ωB97M-V//ωB97X-D3(BJ) gives gas-phase Te⁻ loss from Te(SiH3)⁻ with SiH3 as the neutral fragment (remark: not checked against measurements) a 0 K dissociation energy of 3.10 eV.

r2SCAN+SOC predicts that Ca3Pd (space group Pnma) (r2SCAN structure, axes c < a < b) has a G/A (ballistic) across (111) of 0.271 ×10¹⁵ S/m².

transition-state theory on ωB97M-V//r2SCAN+rVV10 predicts that the reaction H2O(g) → OH* + H* (dissociative adsorption; OH goes to the Si atom and H to the C atom) at an atom of a step's edge and a top atom bonded to it (bare C and bare Si) on H-covered 4H-SiC(0001) with bilayer steps, apart from the reacting sites (surface cell area 2.62 nm²) (remark: r2SCAN+rVV10 missed its lab check on barriers) has a log10 of the surface reaction rate constant in s⁻¹, starting from the adsorbed state, at 1100 °C of 11.7, a log10 of the surface reaction rate constant in s⁻¹, starting from the adsorbed state, at 1350 °C of 11.9 and a log10 of the surface reaction rate constant in s⁻¹, starting from the adsorbed state, at 1600 °C of 12.0.

ωB97M-V//ωB97X-D3(BJ) gives loss of neutral OH from gas-phase Sb(OH)⁺ to give Sb⁺ (remark: not checked against measurements; an atom's spin-orbit lowering may be too small) a 0 K dissociation energy of 3.70 eV.

PBEsol on r2SCAN+rVV10 geometries predicts that an IrAl(110)/Pca2_1-Hf0.5Zr0.5O2(001)/IrAl(110) heterostructure under short-circuit boundary conditions (8-cation-plane slab with ordered cations, IrAl in the CsCl structure epitaxially strained to the slab, atomically abrupt contacts, no domain walls, zero of polarization at cubic fluorite) (remark: the same calculation in HSE06 missed its lab check) has a Φn (P pointing away from the interface) of 1.91 eV, an electron injection barrier at the electrode to which the polarization points of 1.91 eV, a p-type Schottky barrier with polarisation pointing away from the interface of 2.15 eV and a Φp (P pointing toward the interface) of 2.14 eV.

r2SCAN+rVV10 predicts that clean monoclinic ZrO2(-111) substrate after SiH2Cl2 adsorption (coverage 0.75 per nm², reacted: split into SiH2Cl (on O and Zr) and Cl (on Zr), 1 Si-Cl bond opened) (remark: not checked against measurements; other products may be lower) has a reactive adsorption energy from the gas (negative if exothermic) of -2.72 eV.

r2SCAN predicts that an In atom (bonded to 6 O at 2.13 to 2.28 Å) in amorphous In-Ga-Zn-O (In:Ga:Zn = 4:2:3) (pristine, quenched model 4) (remark: such values missed their lab check, which had only other elements; a learned potential made the glass) has a C_Q (e²qQ/h) of ¹¹⁵In of -130 MHz and a quadrupolar asymmetry of 0.43.

HSE06 on r2SCAN geometries gives an H atom (neighbours Ga at 1.63 Å (which has 3 O), In at 2.25 Å (4 O); nearest O at 2.75 and 2.75 Å) at an O vacancy holding one H (charge 0; as H on metal; the missing O was bonded to 2 In and 1 Ga; nearest metals In at 1.7 Å, In at 2.0 Å, Ga at 2.2 Å, Zn at 3.4 Å and Zn at 3.5 Å) in amorphous In-Ga-Zn-O (In:Ga:Zn = 1:3:2) (remark: not checked against measurements; a learned potential made the glass; this form is never the stable one in HSE06) a ¹H a_iso of 134 MHz, a ¹H A-tensor principal value (smallest by absolute value) of 129 MHz, an intermediate-magnitude principal value of the ¹H hyperfine tensor of 132 MHz and a principal ¹H hyperfine coupling constant of greatest magnitude of 142 MHz.

r2SCAN+rVV10 gives SiMe4 adsorbed on a free monolayer of h-BN (intact molecule, surface coverage 0.74 nm^-2) a Bader charge on the adsorbate (net, positive for electron loss) of 0.00 e and a shift in the local vacuum level above the surface upon adsorption of 0.01 eV.

rev-vdW-DF2 predicts that CH2NH2 adsorbed at the (011) face of IrSi with Si termination (axis convention b < a < c) has a minimum bond length from adsorbed-species carbon to surface iridium of 2.14 Å, a minimum bond length from adsorbed-species nitrogen to surface silicon of 1.92 Å, a C-H bond length of the adsorbed species of 1.10 Å, a C-N bond length of the adsorbed species of 1.52 Å and a N-H bond length of the adsorbed species of 1.03 Å.

scalar-relativistic LDA predicts that a free pair of neutral titanium and iron atoms (classical trajectories on the repulsive branch of the lowest potential curve found, at the stated c.m. energy) (remark: not checked against measurements) has an elastic momentum-transfer cross section Qm at 100 eV of 2.72 Å², an elastic momentum-transfer cross section Qm at 300 eV of 1.75 Å², an elastic momentum-transfer cross section Qm at 1000 eV of 0.984 Å² and an elastic momentum-transfer cross section Qm at 3000 eV of 0.496 Å².

r2SCAN+rVV10 predicts that monoclinic (P21/c) Hf0.5Zr0.5O2 with Y on 6.25% of the cation sites and compensating vacancies on 1.56% of the O sites (clamped to the polar phase's (001) plane at 0% biaxial strain, in its own lowest orientation, one quasi-random Hf15Zr15Y2O63 cell) (remark: not checked against measurements) has a ⟨ε^S⟩, static relative permittivity of 18.1, a clamped static out-of-plane κ for the long axis along the film normal and the 2-fold axis in the film plane of 15.5, an orientationally averaged ε∞ of 4.67, a minimum principal value of the static relative permittivity tensor at fixed strain of 15.2, an intermediate principal static κ at fixed strain of 19.2 and a greatest principal value of the static relative permittivity tensor at zero strain change of 19.7.

HSE06 predicts that a vacancy of O next to a vacancy of O in wurtzite ZnO (space group P63mc) (charge +1, spin 1/2, about C1 symmetry, nucleus: O with 4 Zn at 1.95 to 1.99 Å, 1.95 Å from the atom with the most spin) (remark: this charge is never the stable one) has a site-projected net spin of p character (PAW sphere) of 0.018 electrons.

RPBE//rev-vdW-DF2 predicts that CH3C(CH2)CH2/Ru(0001) (remark: the same calculation in rev-vdW-DF2 missed its lab check) has an E_form using CH4 gas and H2 gas as references of 3.75 eV.

r2SCAN ΔSCF on HSE06 geometries predicts that an As atom (bonded to 4 Ga at 2.45 to 2.46 Å; 9.4 Å into the GaAs from the interface) in a stack of Al2O3/As-terminated GaAs(001) (remark: atoms' shifts narrowly missed their lab check; one small model of the interface) has an As 3d binding energy shift relative to the average inside the GaAs layer of 0.00 eV.

r2SCAN+rVV10 gives w-GaN with 6.25% Ge and 2.08% compensating vacancies on the cation sublattice (zero pressure, single Ga44Ge3N48 SQS realization, uniform (no nucleation or domain walls) switching through the layered hexagonal structure) (remark: not checked against measurements) a ferroelectric switching barrier of 451.7 meV per formula unit, a ΔE between final and initial polarization states, E_final − E_initial, with dopants kept on their original sites of -0.1 meV per formula unit and a half of the polarisation reversal 2P_s along the c-axis of 134.8 μC/cm2.

r2SCAN+rVV10 predicts that polar orthorhombic (Pca21) HfO2 with In on 3.12% of the cation sites and Ta on 3.12% of the cation sites (stress-free, one quasi-random Hf30InTaO64 cell, uniform polarization reversal through the tetragonal structure) has an anion switching displacement relative to the cations (mean) of 0.571 Å and an effective anion charge averaged over the switching path of -1.95 e.

HSE06 predicts that LaNiC2 (space group Amm2) (r2SCAN structure, axes a < b < c) has a G/A (ballistic) across (111) of 0.452 ×10¹⁵ S/m².

ωB97X-D3(BJ) predicts that gaseous TeH(iPr)⁻ (doublet, in loosely held pieces, anion of: hydrido(isopropyl)tellurium) has a minimum Te-H distance of 1.661 Å.

RPBE predicts that Si replacing Sc at the coincidence interface between Al3Sc(111) and Ru(0001) (one solute atom per 0.87 nm², with Ru strained 2.7% and 2.7% to fit a 3:13 surface-cell match at 16.1° rotation) (remark: not checked against measurements; an idealized interface, with no sites tried inside the Ru; the solute relaxes over 1 Å off that site) has a segregation energy at the most stable site, relative to a substitutional site in bulk Al3Sc (negative = favorable segregation) of -1.66 eV.

RPBE gives C_i at the t-MoSi2(110)/3C-SiC(111) CSL interface (Si-terminated SiC) (A = 0.71 nm² per solute, coincidence lattice of 4:9 surface meshes, azimuthal rotation 0.1°, SiC strained by -2% and -2.3%) (remark: the same calculation in r2SCAN missed its lab check; an idealized interface, with no sites tried inside the SiC) an effect of solute on work of separation, per solute atom, Rice-Wang (positive = cohesion-enhancing, negative = embrittling), MoSi2-side fracture surface carrying the solute of 0.33 eV.

r2SCAN+rVV10 gives the Ru/o-Hf0.5Zr0.5O2/Ru stack in short circuit ((111)-oriented Pca2_1 film, (0001)-oriented metal) (6 cation planes thick, ordered alloy, hcp Ru strained to fit the film, abrupt single-domain model, polarization counted from cubic fluorite, with 1/2 F added for each outermost cation at its top interface, polarized away from the top interface, at the interface that the polarization points away from) (remark: not checked against measurements) a 2D density of O(film)···Ru(electrode) close contacts of 13.3 per nm², a shortest contact distance between film O and electrode Ru atoms of 2.02 Å, a mean contact distance between the film's oxygen and the electrode's ruthenium atoms of 2.10 Å, a 2D density of Zr(film)···Ru(electrode) close contacts of 4.4 per nm², a shortest contact distance between film Zr and electrode Ru atoms of 3.64 Å and a mean contact distance between the film's zirconium and the electrode's ruthenium atoms of 3.72 Å.

r2SCAN predicts that the fcc Ir(111) / Pd3Si-terminated Fe2P-type Pd2Si(0001) junction (layers listed bottom to top, 16:3 commensurate supercell, up to 1.5% strain, close-packed directions misaligned by 21° between successive crystals) (remark: this method missed its lab check; an idealized interface) has a W_adh, Pd2Si on Ir of 3.18 J/m^2.

ωB97X-D3(BJ) gives the gas-phase protolysis Ru(C2H5)Cp(CO)2 + HCOOH → Ru(C2H5)(HCOO)(CO)2 + CpH a Ru-O bond length in the first product (bond formed by the reaction) of 2.15 Å, a MBO(Ru–O) for the new bond in the first product of 0.76, a Hirshfeld charge of Ru in the first product of 0.43 e, a H-C bond length in the second product (bond formed by the reaction) of 1.11 Å and a Mayer bond order of the second product's new hydrogen–carbon bond of 0.92.